Simulation summary

## LaB<sub>6</sub> in #221, (111)-oriented surface, 9.5 Å film
DFT-PBEsol results
⟨d<sub>NN</sub>⟩: 1.829 angstrom
film thickness measured between the outermost atomic centers: 7.875 angstrom
minimum nearest-neighbour distance: 1.615 angstrom

## LuIn3 in Pm-3m, (111) surface, 7.7 Å film
DFT (LDA) results
⟨d<sub>NN</sub>⟩: 3.104 angstrom
film thickness measured between the outermost atomic centers: 5.442 angstrom
minimum nearest-neighbour distance: 3.071 angstrom

## BiIn in #129, (100)-oriented surface, 12.2 Å film
DFT-PBEsol results
⟨d<sub>NN</sub>⟩: 3.099 angstrom
film thickness measured between the outermost atomic centers: 9.682 angstrom
minimum nearest-neighbour distance: 3.058 angstrom

## ZnCdF<sub>4</sub> in #65, (100)-oriented surface, 13.9 Å film
DFT-PBEsol results
⟨d<sub>NN</sub>⟩: 2.049 angstrom
film thickness measured between the outermost atomic centers: 13.48 angstrom
minimum nearest-neighbour distance: 1.957 angstrom

## Sn<sub>2</sub>CSi in #156, (11-20)-oriented surface, 5.9 Å film
DFT-PBE results
⟨d<sub>NN</sub>⟩: 2.284 angstrom
film thickness measured between the outermost atomic centers: 5.008 angstrom
minimum nearest-neighbour distance: 2.111 angstrom

## TiO2 in Pnma, (010) surface, 3.7 Å film
DFT-PBEsol results
⟨d<sub>NN</sub>⟩: 1.811 angstrom
film thickness measured between the outermost atomic centers: 2.456 angstrom
minimum nearest-neighbour distance: 1.806 angstrom

## MoW, film, in (001) orientation,, about 13 Å thick ({110} on the underlying cubic axes), with Nb for the outermost Mo
DFT-PBEsol results
⟨d<sub>NN</sub>⟩: 2.688 angstrom
thickness between the outermost atoms: 11.27 angstrom

## Pt<sub>5</sub>CoFe<sub>4</sub> in #123, (110)-oriented surface, 5.7 Å film
DFT-PBEsol results
⟨d<sub>NN</sub>⟩: 2.618 angstrom
film thickness measured between the outermost atomic centers: 3.751 angstrom
minimum nearest-neighbour distance: 2.571 angstrom

## Ag<sub>2</sub>Sc in #139, (100)-oriented surface, 8.9 Å film
DFT-PBE results
⟨d<sub>NN</sub>⟩: 2.886 angstrom
film thickness measured between the outermost atomic centers: 7.119 angstrom
minimum nearest-neighbour distance: 2.849 angstrom

## Hf<sub>2</sub>PSeSCl, free-standing 2D crystal
DFT-PBEsol results
⟨d<sub>NN</sub>⟩: 2.541 angstrom
thickness between the outermost atoms: 3.150 angstrom
unit cell dimension a: 7.283 angstrom
lattice constant b: 7.314 angstrom
mean nearest-neighbour (NN) distance of sulfur for a coordination number of 3: 2.521 angstrom
mean nearest-neighbour (NN) distance of selenium for a coordination number of 3: 2.654 angstrom

## rhombohedral perovskite AlLaO<sub>3</sub>, (11-20)-oriented surface, 10.7 Å film
DFT-PBEsol results
⟨d<sub>NN</sub>⟩: 1.968 angstrom
film thickness measured between the outermost atomic centers: 10.02 angstrom
minimum nearest-neighbour distance: 1.813 angstrom

## AlCo in #194, (10-10)-oriented surface, 9.3 Å film
DFT-PBEsol results
remark: doubtful: the cells may differ in a second way, such as a distortion that only some of them made, so their differences needn't come from the stated change
⟨d<sub>NN</sub>⟩: 2.409 angstrom
film thickness measured between the outermost atomic centers: 7.538 angstrom
minimum nearest-neighbour distance: 2.364 angstrom

## AlB<sub>3</sub>N<sub>4</sub>, free-standing 2D crystal
DFT (LDA) results
⟨d<sub>NN</sub>⟩: 1.488 angstrom
thickness between the outermost atoms: 0.000 angstrom
unit cell dimension a: 5.313 angstrom
mean nearest-neighbour (NN) distance of boron for a coordination number of 3: 1.482 angstrom
mean nearest-neighbour (NN) distance of aluminum for a coordination number of 3: 1.698 angstrom

## BiTeI in #156, free-standing 2D crystal, 1 layer
PBE+D3(BJ) results
⟨d<sub>NN</sub>⟩: 3.116 angstrom
thickness between the outermost atoms: 3.823 angstrom
unit cell dimension a: 4.333 angstrom

## VCoSi in Pnma, (100) surface, 11.9 Å film
DFT-PBE results
⟨d<sub>NN</sub>⟩: 2.332 angstrom
film thickness measured between the outermost atomic centers: 11.68 angstrom
minimum nearest-neighbour distance: 2.241 angstrom

## Pd<sub>3</sub>Al<sub>2</sub> in #139, (110)-oriented surface, 4.4 Å film
DFT-PBE results
⟨d<sub>NN</sub>⟩: 2.516 angstrom
film thickness measured between the outermost atomic centers: 2.161 angstrom
minimum nearest-neighbour distance: 2.483 angstrom